PBEsol + non-self-consistent spin-orbit coupling on rescaled r2SCAN geometries run on zirconium disilicide (ZrSi2) (space group Cmcm), suspended 0.83 nm diameter [100]-oriented nanowire, 12 atoms per repeat, as Zr4Si8, 300 K, current along the wire (remark: not checked against measurements; partly reconstructed from the ideal cut) finished: G_ball (ΔE_F = -0.2 eV) = 1.85 G₀, G_ball (ΔE_F = -0.1 eV) = 2.06 G₀, G_ball (ΔE_F = +0.1 eV) = 2.30 G₀, G_ball (ΔE_F = +0.2 eV) = 3.06 G₀
PBEsol on rescaled r2SCAN geometries run on Pt-Al compound Pt2Al3 (space group P-3m1), suspended 1.18 nm diameter [2-1-10]-oriented nanowire, 29 atoms per repeat, as Al17Pt12, 300 K, current along the wire (remark: not checked against measurements; partly reconstructed from the ideal cut) finished: G_ball (ΔE_F = -0.2 eV) = 6.72 G₀, G_ball (ΔE_F = -0.1 eV) = 6.09 G₀, G_ball (ΔE_F = +0.1 eV) = 5.56 G₀, G_ball (ΔE_F = +0.2 eV) = 5.55 G₀
RPBE on rescaled r2SCAN geometries run on Al-Hf compound Al3Hf (space group I4/mmm), suspended 1.49 nm diameter [100]-oriented nanowire, D022 structure, 40 atoms per repeat, as Al30Hf10, 300 K, current along the wire (remark: not checked against measurements; partly reconstructed from the ideal cut; functionals differ widely on its moments) finished: ballistic Landauer conductance = 6.45 G₀, area-specific ballistic conductance G_bal/A = 0.281 ×10¹⁵ S/m², bulk-normalized ballistic conductance per area = 0.550, electrical conductivity normalized to the bulk value for the same constant relaxation time = 0.188, percentage of ballistic conductance carried by majority-spin electrons = 49 %
PBEsol on rescaled r2SCAN geometries run on Al2Sc (space group Fd-3m), free-standing 0.46 nm diameter [110] nanowire, 5 atoms per repeat, as Al3Sc2, 300 K, current along the wire (remark: not checked against measurements) finished: ballistic Landauer conductance = 1.36 G₀, area-specific ballistic conductance G_bal/A = 0.633 ×10¹⁵ S/m², bulk-normalized ballistic conductance per area = 1.16, electrical conductivity normalized to the bulk value for the same constant relaxation time = 0.923, percentage of ballistic conductance carried by majority-spin electrons = 32 %
r²SCAN run on Al3Ir (space group P63/mmc), free-standing 1.35 nm diameter [2-1-10] nanowire, 40 atoms per repeat, as Al30Ir10, 300 K, current along the wire (remark: not checked against measurements) finished: ballistic Landauer conductance = 8.14 G₀, area-specific ballistic conductance G_bal/A = 0.441 ×10¹⁵ S/m², bulk-normalized ballistic conductance per area = 1.88, electrical conductivity normalized to the bulk value for the same constant relaxation time = 1.67
r²SCAN run on Ru-Al compound Ru2Al3 (space group I4/mmm), suspended 1.09 nm diameter [110]-oriented nanowire, 30 atoms per repeat, as Al18Ru12, 300 K, current along the wire (remark: not checked against measurements; magnetic here, unlike the bulk, perhaps spuriously; functionals differ widely on its moments; its moments gain little, and may vanish with more k-points) finished: ballistic Landauer conductance = 5.04 G₀, area-specific ballistic conductance G_bal/A = 0.419 ×10¹⁵ S/m², bulk-normalized ballistic conductance per area = 0.816, electrical conductivity normalized to the bulk value for the same constant relaxation time = 0.429, percentage of ballistic conductance carried by majority-spin electrons = 54 %
PBEsol on rescaled r2SCAN geometries run on titanium aluminide (TiAl) (space group P4/mmm), suspended 0.56 nm diameter [100]-oriented nanowire, indices of the four-atom cell, 6 atoms per repeat, as Al3Ti3, 300 K, current along the wire (remark: not checked against measurements; functionals differ widely on its moments) finished: ballistic Landauer conductance = 1.59 G₀, area-specific ballistic conductance G_bal/A = 0.516 ×10¹⁵ S/m², bulk-normalized ballistic conductance per area = 0.576, electrical conductivity normalized to the bulk value for the same constant relaxation time = 0.328, percentage of ballistic conductance carried by majority-spin electrons = 69 %
r²SCAN run on tantalum nitride (TaN) (space group Fm-3m), suspended 0.65 nm diameter [111]-oriented nanowire, 24 atoms per repeat, as Ta12N12, 300 K, current along the wire (remark: not checked against measurements; partly reconstructed from the ideal cut; magnetic here, unlike the bulk, perhaps spuriously; functionals differ widely on its moments; another spin state competes) finished: G_ball (ΔE_F = -0.2 eV) = 0.489 G₀, G_ball (ΔE_F = -0.1 eV) = 0.0967 G₀, G_ball (ΔE_F = +0.1 eV) = 0.184 G₀, G_ball (ΔE_F = +0.2 eV) = 0.725 G₀
r²SCAN run on Al3Zr (space group I4/mmm), free-standing 0.48 nm diameter [110] nanowire, D023 structure, 6 atoms per repeat, as Al4Zr2, 300 K, current along the wire (remark: not checked against measurements; magnetic here, unlike the bulk, perhaps spuriously; a lower magnetic state may have been missed) finished: ballistic Landauer conductance = 1.03 G₀, area-specific ballistic conductance G_bal/A = 0.436 ×10¹⁵ S/m², bulk-normalized ballistic conductance per area = 1.02, electrical conductivity normalized to the bulk value for the same constant relaxation time = 0.531, percentage of ballistic conductance carried by majority-spin electrons = 51 %
RPBE on rescaled r2SCAN geometries run on Re (space group P63/mmc), free-standing 0.48 nm diameter [10-10] nanowire, 6 atoms per repeat, 300 K, current along the wire (remark: not checked against measurements; functionals differ widely on its moments) finished: G_ball (ΔE_F = -0.2 eV) = 2.18 G₀, G_ball (ΔE_F = -0.1 eV) = 2.01 G₀, G_ball (ΔE_F = +0.1 eV) = 1.03 G₀, G_ball (ΔE_F = +0.2 eV) = 1.00 G₀
r²SCAN run on niobium disilicide (NbSi2) (space group P6_222), suspended 0.48 nm diameter [0001]-oriented nanowire, 8 atoms per repeat, as Nb3Si5, 300 K, current along the wire (remark: not checked against measurements; partly reconstructed from the ideal cut; another spin state competes) finished: ballistic Landauer conductance = 1.01 G₀, area-specific ballistic conductance G_bal/A = 0.439 ×10¹⁵ S/m², bulk-normalized ballistic conductance per area = 1.30, electrical conductivity normalized to the bulk value for the same constant relaxation time = 0.813
r²SCAN run on hafnium nitride (HfN) (space group Fm-3m), suspended 0.6 nm diameter [110]-oriented nanowire, 8 atoms per repeat, as Hf4N4, 300 K, current along the wire (remark: not checked against measurements; magnetic here, unlike the bulk, perhaps spuriously; another spin state competes) finished: G_ball (ΔE_F = -0.2 eV) = 1.48 G₀, G_ball (ΔE_F = -0.1 eV) = 1.31 G₀, G_ball (ΔE_F = +0.1 eV) = 1.35 G₀, G_ball (ΔE_F = +0.2 eV) = 1.97 G₀
PBEsol on rescaled r2SCAN geometries run on hafnium disilicide (HfSi2) (space group Cmcm), suspended 0.82 nm diameter [100]-oriented nanowire, 12 atoms per repeat, as Hf4Si8, 300 K, current along the wire (remark: not checked against measurements; partly reconstructed from the ideal cut) finished: ballistic Landauer conductance = 3.30 G₀, area-specific ballistic conductance G_bal/A = 0.487 ×10¹⁵ S/m², bulk-normalized ballistic conductance per area = 1.30, electrical conductivity normalized to the bulk value for the same constant relaxation time = 0.555
RPBE on rescaled r2SCAN geometries run on ditungsten nitride (W2N) (space group I4_1/amd), suspended 0.46 nm diameter [100]-oriented nanowire, 6 atoms per repeat, as W4N2, 300 K, current along the wire (remark: not checked against measurements; very sensitive to the Fermi level; run without spin, though it may be magnetic) finished: ballistic Landauer conductance = 1.60 G₀, area-specific ballistic conductance G_bal/A = 0.723 ×10¹⁵ S/m², bulk-normalized ballistic conductance per area = 0.819, electrical conductivity normalized to the bulk value for the same constant relaxation time = 1.04
RPBE on rescaled r2SCAN geometries run on Al3Ti (space group I4/mmm), free-standing 0.86 nm diameter [110] nanowire, D022 structure, 20 atoms per repeat, as Al15Ti5, 300 K, current along the wire (remark: not checked against measurements) finished: G_ball (ΔE_F = -0.2 eV) = 3.03 G₀, G_ball (ΔE_F = -0.1 eV) = 3.67 G₀, G_ball (ΔE_F = +0.1 eV) = 3.30 G₀, G_ball (ΔE_F = +0.2 eV) = 3.03 G₀
RPBE on rescaled r2SCAN geometries run on dimolybdenum nitride (Mo2N) (space group I4_1/amd), suspended 0.93 nm diameter [100]-oriented nanowire, 24 atoms per repeat, as Mo16N8, 300 K, current along the wire (remark: not checked against measurements) finished: ballistic Landauer conductance = 5.38 G₀, area-specific ballistic conductance G_bal/A = 0.609 ×10¹⁵ S/m², bulk-normalized ballistic conductance per area = 0.660, electrical conductivity normalized to the bulk value for the same constant relaxation time = 0.536
r²SCAN run on zirconium nitride (ZrN) (space group Fm-3m), suspended 0.62 nm diameter [111]-oriented nanowire, 20 atoms per repeat, as Zr10N10, 300 K, current along the wire (remark: not checked against measurements; magnetic here, unlike the bulk, perhaps spuriously; another spin state competes) finished: G_ball (ΔE_F = -0.2 eV) = 0.781 G₀, G_ball (ΔE_F = -0.1 eV) = 0.337 G₀, G_ball (ΔE_F = +0.1 eV) = 0.660 G₀, G_ball (ΔE_F = +0.2 eV) = 1.21 G₀
RPBE on rescaled r2SCAN geometries run on TaC (space group Fm-3m), free-standing 0.6 nm diameter [110] nanowire, 8 atoms per repeat, as Ta4C4, 300 K, current along the wire (remark: not checked against measurements) finished: G_ball (ΔE_F = -0.2 eV) = 1.58 G₀, G_ball (ΔE_F = -0.1 eV) = 0.931 G₀, G_ball (ΔE_F = +0.1 eV) = 1.75 G₀, G_ball (ΔE_F = +0.2 eV) = 3.28 G₀
PBEsol on rescaled r2SCAN geometries run on osmium monosilicide (OsSi) (space group Pm-3m), suspended 0.44 nm diameter [111]-oriented nanowire, 6 atoms per repeat, as Os3Si3, 300 K, current along the wire (remark: not checked against measurements) finished: ballistic Landauer conductance = 3.21 G₀, area-specific ballistic conductance G_bal/A = 1.66 ×10¹⁵ S/m², bulk-normalized ballistic conductance per area = 3.42, electrical conductivity normalized to the bulk value for the same constant relaxation time = 1.65, percentage of ballistic conductance carried by majority-spin electrons = 47 %
r²SCAN run on titanium monosilicide (TiSi) (space group Pnma), suspended 1.02 nm diameter [100]-oriented nanowire, 36 atoms per repeat, as Ti18Si18, 300 K, current along the wire (remark: not checked against measurements; magnetic here, unlike the bulk, perhaps spuriously; functionals differ widely on its moments) finished: ballistic Landauer conductance = 1.60 G₀, area-specific ballistic conductance G_bal/A = 0.152 ×10¹⁵ S/m², bulk-normalized ballistic conductance per area = 0.637, electrical conductivity normalized to the bulk value for the same constant relaxation time = 0.264, percentage of ballistic conductance carried by majority-spin electrons = 34 %
PBEsol + non-self-consistent spin-orbit coupling on rescaled r2SCAN geometries run on purple plague (AuAl2) (space group Fm-3m), suspended 0.57 nm diameter [110]-oriented nanowire, 6 atoms per repeat, as Al4Au2, 300 K, current along the wire (remark: not checked against measurements; partly reconstructed from the ideal cut; run without spin, though it may be magnetic) finished: ballistic Landauer conductance = 1.84 G₀, area-specific ballistic conductance G_bal/A = 0.561 ×10¹⁵ S/m², bulk-normalized ballistic conductance per area = 0.843, electrical conductivity normalized to the bulk value for the same constant relaxation time = 0.419
PBEsol + non-self-consistent spin-orbit coupling on rescaled r2SCAN geometries run on Pd-Al compound Pd2Al3 (space group P-3m1), suspended 0.76 nm diameter [2-1-10]-oriented nanowire, 12 atoms per repeat, as Al7Pd5, 300 K, current along the wire (remark: not checked against measurements; partly reconstructed from the ideal cut) finished: ballistic Landauer conductance = 3.39 G₀, area-specific ballistic conductance G_bal/A = 0.583 ×10¹⁵ S/m², bulk-normalized ballistic conductance per area = 1.05, electrical conductivity normalized to the bulk value for the same constant relaxation time = 0.622
PBEsol on rescaled r2SCAN geometries run on gold (Au) (space group Fm-3m), suspended 2.3 nm diameter [110]-oriented nanowire, 69 atoms per repeat, 300 K, current along the wire (remark: not checked against measurements) finished: G_ball (ΔE_F = -0.2 eV) = 45.3 G₀, G_ball (ΔE_F = -0.1 eV) = 46.3 G₀, G_ball (ΔE_F = +0.1 eV) = 49.3 G₀, G_ball (ΔE_F = +0.2 eV) = 49.1 G₀
RPBE on rescaled r2SCAN geometries run on Sc-Al compound ScAl (space group Pm-3m), suspended 1.26 nm diameter [111]-oriented nanowire, 38 atoms per repeat, as Al19Sc19, 300 K, current along the wire (remark: not checked against measurements; partly reconstructed from the ideal cut; functionals differ widely on its moments) finished: ballistic Landauer conductance = 4.63 G₀, area-specific ballistic conductance G_bal/A = 0.281 ×10¹⁵ S/m², bulk-normalized ballistic conductance per area = 0.737, electrical conductivity normalized to the bulk value for the same constant relaxation time = 0.259, percentage of ballistic conductance carried by majority-spin electrons = 62 %
PBEsol on rescaled r2SCAN geometries run on ditantalum silicide (Ta2Si) (space group I4/mcm), suspended 0.85 nm diameter [001]-oriented nanowire, 18 atoms per repeat, as Ta12Si6, 300 K, current along the wire (remark: not checked against measurements; functionals differ widely on its moments; very sensitive to the Fermi level) finished: ballistic Landauer conductance = 2.05 G₀, area-specific ballistic conductance G_bal/A = 0.281 ×10¹⁵ S/m², bulk-normalized ballistic conductance per area = 0.561, electrical conductivity normalized to the bulk value for the same constant relaxation time = 0.224
r²SCAN run on niobium phosphide (NbP) (space group I4_1md), suspended 1.71 nm diameter [100]-oriented nanowire, 48 atoms per repeat, as Nb24P24, 300 K, current along the wire (remark: not checked against measurements; magnetic here, unlike the bulk, perhaps spuriously) finished: G_ball (ΔE_F = -0.2 eV) = 5.85 G₀, G_ball (ΔE_F = -0.1 eV) = 5.95 G₀, G_ball (ΔE_F = +0.1 eV) = 6.61 G₀, G_ball (ΔE_F = +0.2 eV) = 8.04 G₀
PBEsol on rescaled r2SCAN geometries run on ruthenium silicide Ru2Si (space group Pnma), suspended 0.61 nm diameter [010]-oriented nanowire, 9 atoms per repeat, as Ru6Si3, 300 K, current along the wire (remark: not checked against measurements) finished: G_ball (ΔE_F = -0.2 eV) = 2.95 G₀, G_ball (ΔE_F = -0.1 eV) = 2.75 G₀, G_ball (ΔE_F = +0.1 eV) = 4.16 G₀, G_ball (ΔE_F = +0.2 eV) = 3.14 G₀
r²SCAN run on iridium monosilicide (IrSi) (space group Pnma), suspended 1.05 nm diameter [010]-oriented nanowire, 20 atoms per repeat, as Ir10Si10, 300 K, current along the wire (remark: not checked against measurements; magnetic here, unlike the bulk, perhaps spuriously; functionals differ widely on its moments; its moments gain little, and may vanish with more k-points) finished: ballistic Landauer conductance = 5.29 G₀, area-specific ballistic conductance G_bal/A = 0.471 ×10¹⁵ S/m², bulk-normalized ballistic conductance per area = 0.691, electrical conductivity normalized to the bulk value for the same constant relaxation time = 0.317, percentage of ballistic conductance carried by majority-spin electrons = 60 %
RPBE on rescaled r2SCAN geometries run on trimolybdenum silicide (Mo3Si) (space group Pm-3n), suspended 0.59 nm diameter [111]-oriented nanowire, 16 atoms per repeat, as Mo12Si4, 300 K, current along the wire (remark: not checked against measurements; functionals differ widely on its moments) finished: G_ball (ΔE_F = -0.2 eV) = 0.794 G₀, G_ball (ΔE_F = -0.1 eV) = 0.534 G₀, G_ball (ΔE_F = +0.1 eV) = 0.781 G₀, G_ball (ΔE_F = +0.2 eV) = 0.796 G₀
PBEsol on rescaled r2SCAN geometries run on palladium monosilicide (PdSi) (space group Pnma), suspended 0.61 nm diameter [001]-oriented nanowire, 12 atoms per repeat, as Pd6Si6, 300 K, current along the wire (remark: not checked against measurements) finished: G_ball (ΔE_F = -0.2 eV) = 2.01 G₀, G_ball (ΔE_F = -0.1 eV) = 1.18 G₀, G_ball (ΔE_F = +0.1 eV) = 1.09 G₀, G_ball (ΔE_F = +0.2 eV) = 1.01 G₀
r²SCAN run on tantalum disilicide (TaSi2) (space group P6_222), suspended 0.82 nm diameter [10-10]-oriented nanowire, 30 atoms per repeat, as Ta10Si20, 300 K, current along the wire (remark: not checked against measurements) finished: G_ball (ΔE_F = -0.2 eV) = 3.03 G₀, G_ball (ΔE_F = -0.1 eV) = 3.34 G₀, G_ball (ΔE_F = +0.1 eV) = 2.98 G₀, G_ball (ΔE_F = +0.2 eV) = 3.46 G₀
PBEsol on rescaled r2SCAN geometries run on platinum dialuminide (PtAl2) (space group Fm-3m), suspended 1.14 nm diameter [110]-oriented nanowire, 25 atoms per repeat, as Al16Pt9, 300 K, current along the wire (remark: not checked against measurements) finished: G_ball (ΔE_F = -0.2 eV) = 7.40 G₀, G_ball (ΔE_F = -0.1 eV) = 9.17 G₀, G_ball (ΔE_F = +0.1 eV) = 6.11 G₀, G_ball (ΔE_F = +0.2 eV) = 7.16 G₀